compound; symmetry; system; theory; remark; result; measured
K2CsAs; Fm-3m; -; PBEsol; -; volume 34.6 Å³ per atom; -
B3PAsSb; P3m1; -; N12; -; calculated band-gap energy 0.50 eV; -
TaAsO; P21/c; -; PBEsol; -; volume 15.2 Å³ per atom; -
CsPSSe2; Immm; +1.6% uniaxial strain along [100]; PBEsol; -; calculated smallest valence-to-conduction band gap at the same k-point 1.216 eV; -
InHBrI; R3m; -; rVV10; without LO-TO splitting; ω_max(Γ) 760 cm⁻¹; -
WBi2O6; Aea2; at a pressure of 2 GPa; HSE06+BSE; -; "binding energy of the first direct exciton 0.379 eV; n_BSE(589 nm) 2.502"; -
ZnMg3O4; Pmm2; at a pressure of 8 GPa; r2SCAN; -; "average lattice thermal conductivity at room temperature 37.66 W/m-K; isotopically pure lattice thermal conductivity κ_pure at room temperature, averaged over x, y and z 39.42 W/m-K"; -
IrPtSn4; P4/mmm; +1.6% biaxial strain in the (001) plane, other dimensions held; SG4; without LO-TO splitting; ω_max(Γ) 185 cm⁻¹; -
SiGe5; Imm2; -; LDA; without LO-TO splitting; ω_max(Γ) 396 cm⁻¹; -
Ga4PAsSb2; I-4; -; PBEsol; -; effective mass of electrons 0.03 m_0; -
YSH; P63/mmc; biaxial ε∥ = +2%, (11-20) plane; LDA; -; volume 14.6 Å³ per atom; -
InTlTe2; I-4m2; -; r2SCAN; -; "theoretical density 6.669 g/cm3; mean nearest-neighbor separation 3.029 Å; unit cell dimension a 4.344 Å; c 15.16 Å; mean distance d_avg of the 8 nearest atoms from the Tl site 3.663 Å"; -
HfO2; P-3m1; -; r²SCAN+D3(BJ); -; calculated smallest valence-to-conduction band gap at the same k-point 5.458 eV; HfO2 (phase not stated): smallest direct gap 5.9 eV
Mg2Ba2Sb2O; P63/mmc; -; r2SCAN; -; volume 28.7 Å³ per atom; -
SrNaCO3F; P-6m2; -; SevenNet-l3i5 (machine-learned potential); -; volume 16.0 Å³ per atom; -
La2GaAl2Ge; P-6m2; +0.5% biaxial strain in the (0001) plane; HISS+SOC; -; volume 24.0 Å³ per atom; -